Computed values

DFT (PBEsol) gives a neutral Ni-on-Co antisite in Fe5Co4Ni (space group P4/m) (30-atom cell) an average outward movement of the atoms coordinating the defect site of 0.022 Å and a greatest distance moved by any host atom of 0.094 Å.

CHGNet 0.3.0 (machine-learned potential) gives Li$_3$MoO$_3$F$_3$ (space group #146) an isotropic shear modulus μ (Hill approximation) of 20.37 GPa, a Young's modulus (Voigt–Reuss–Hill average) of 53.47 GPa, a second-order elastic constant C$_{11}$ of 85.34 GPa, a second-order elastic constant C$_{12}$ of 34.77 GPa, a second-order elastic constant C$_{13}$ of 25.95 GPa and a second-order elastic constant C$_{33}$ of 84.29 GPa.

HSE03 gives the (110) surface of Pd3Te (space group I-4) (14.4 Å film) (remark: doubtful: it includes the strain energy of another functional's geometry) a surface energy of 0.58 J m-2.

hybrid DFT (HSE06) gives the Y$_3$GeC (100) surface (space group #63) (3.7 Å thick) a computed band-gap energy of 0.00 eV.

MS1 gives Ca$_5$ZnO$_6$ (space group #12) a computed maximum gap around the Fermi energy of 4.026 eV and a computed highest occupied to lowest unoccupied eigenvalue gap of 4.026 eV.

DFT (LDA) gives Sn substituting for Al (site 1 of 4) in Al7P6As (space group Imm2) (1 in 14) (remark: doubtful: it includes the strain energy of another functional's geometry) a substitution energy of 1.91 eV.

SevenNet-0 (machine-learned potential) gives InBiTe$_2$ (space group #160) an isotropic shear modulus μ (Hill approximation) of 9.90 GPa, a Young's modulus (Voigt–Reuss–Hill average) of 26.53 GPa, a second-order elastic constant C$_{11}$ of 41.13 GPa, a second-order elastic constant C$_{12}$ of 21.20 GPa, a second-order elastic constant C$_{13}$ of 21.17 GPa and a second-order elastic constant C$_{33}$ of 38.82 GPa.

PBEsol+D3 gives a two-dimensional (2D) nanosheet of LiCN$_4$H$_2$O (space group #2) (2-layer-thick film) a conduction band minimum below the vacuum level of 1.23 eV.

DFT (PBEsol) predicts that RuCu$_2$Al$_3$ (space group #123) has a density of electronic states g(E) within roughly 0.2 eV on either side of the Fermi level of 0.197 states/eV per atom, an isotropic shear modulus μ (Hill approximation) of 83.15 GPa, a Young's modulus (Voigt–Reuss–Hill average) of 211.8 GPa, a second-order elastic constant C$_{11}$ of 240.0 GPa, a second-order elastic constant C$_{12}$ of 130.2 GPa and a second-order elastic constant C$_{13}$ of 109.6 GPa.

DFT (r2SCAN) predicts that MgZnTe2 (space group Pm) has an average electron effective mass of 0.17 m_e.

DFT (PBEsol) predicts that neutral Mg$_{\mathrm{i}}$ in Mg$_2$Ni$_3$In$_3$ (space group #193) (calculated in a cell of 32 atoms) has a density of electronic states g(E) within roughly 0.4 eV on either side of the Fermi level of 0.324 states/eV per atom.

DFT (r2SCAN) gives the Mo$_2$As$_3$ (001) surface (space group #11) (8.6 Å thick) a WF of 4.90 eV.

rev-vdW-DF2 gives Y$_5$S$_7$ (space group #12) a density of electronic states g(E) within roughly 0.4 eV on either side of the Fermi level of 0.174 states/eV per atom.

DFT (PBEsol) gives Hg$_{\mathrm{In}}$ (site 2 of 2) in ordered In$_{0.75}$Al$_{0.25}$As$_{0.5}$Sb$_{0.5}$ (space group #38) (site fraction 1/12) a substitution energy of 0.79 eV.

r2SCAN+D3(BJ) predicts that Bi$_{\mathrm{Se}}$ (next to 1 Sn and 2 Ta) in VSn$_2$TaSe$_8$ (space group #10) (site fraction 1/16) has a ⟨d⟩ from the doped site to its 3 NNs of 2.855 Å and a change in average atomic volume of 5.282 %.

hybrid DFT (HSE06) gives Nb substituting for Ti (3-fold site) in WTiC2 (space group P31m) (1 in 9) a density of electronic states g(E) within roughly 0.4 eV on either side of the Fermi level of 0.293 states/eV per atom.

hybrid DFT (HSE06) predicts that neutral V$_{\mathrm{K}}$ in KLaO$_2$ (space group #194) (32-atom simulation cell, with respect to the elemental phases) (remark: doubtful: it includes the strain energy of another functional's geometry) has a formation energy E$_f$ of 4.00 eV.

DFT (PBEsol) predicts that AgTaSe2S (space group Cmc21) has a mean atomic volume of 19.6 Å^3/atom.

DFT (r2SCAN) gives NbW$_6$CN$_6$ (space group #156) a cell parameter a of 2.878 Å and a lattice parameter c of 20.09 Å.

DFT (PBEsol) gives the ordered TiTa$_{0.5}$Nb$_{0.5}$N$_2$ (100) surface (space group #139) (8.6 Å thick) a surface energy of 1.44 J m-2.

r2SCAN+SOC gives the VSn (10-11) surface (space group #191) (7.6 Å thick) (remark: doubtful: the average over energy may be far from the value at the Fermi level itself, and can even change the other way) a density of electronic states g(E) within roughly 0.2 eV on either side of the Fermi level of 0.819 states/eV per atom.

r2SCAN+D3(BJ)-ATM gives K2RuCl4Br2 (space group I4/mmm) a net spin moment of 0.22 μB/atom.

DFT (PBEsol) predicts that Zn$_3$SbI$_3$ (space group #6) has a cell parameter a of 7.128 Å, a unit-cell edge length b of 4.363 Å and a lattice parameter c of 7.461 Å.

hybrid DFT (HSE06) predicts that the Ca$_4$Sb$_2$N (100) surface (space group #139) (7.1 Å thick) has a WF of 3.43 eV.

HISS predicts that the (010) surface of CsKC2 (space group Pnma) (8.8 Å film) has a computed band-gap energy of 3.83 eV.

r2SCAN+rVV10 gives the (11-20) surface of Be6NiZn (space group R-3m) (3.7 Å film) a density of electronic states g(E) within roughly 0.2 eV on either side of the Fermi level of 0.330 states/eV per atom.

hybrid DFT (HSE06) gives the Mg$_3$Pd$_3$Ga$_2$ (001) surface (space group #63) (6.5 Å thick) a computed band-gap energy of 0.00 eV.

DFT (r2SCAN) predicts that a (10-10) film of Ti4Nb3Pt2 (about 8 Å thick (on the ordered crystal's own axes), with Ni for the outermost Pt) has a WF of 3.79 eV.

PBEsol+DMFT gives TiTaO$_4$ (space group #35) a max. long-lived d moment (PM state) of 0.835 μB and a max. instantaneous d moment of 1.370 μB.

AM05 gives neutral Si$_{\mathrm{Mn}}$ (next to 3 Mn and 5 Si) in Mn$_{11}$Si$_5$ (space group #221) (calculated in a cell of 32 atoms) (remark: doubtful) a density of electronic states g(E) within roughly 0.4 eV on either side of the Fermi level of 0.858 states/eV per atom, a spin polarization near the Fermi level of 48.97 %, a cell spin magnetic moment of 6.344 μB and a largest atomic spin magnetic moment of 2.252 μB.

r2SCAN+SOC predicts that Al substituting for Hg (site 3 of 4) in Mg2Hg4Se3Te3 (space group P1) (1 in 12) (remark: doubtful: it includes the strain energy of another functional's geometry) has a substitution energy of -0.58 eV.

DFT (PBEsol) gives the Fe$_7$Co (110) surface (space group #69) (9.9 Å thick) (remark: doubtful) a net spin moment of 0.80 μB/atom.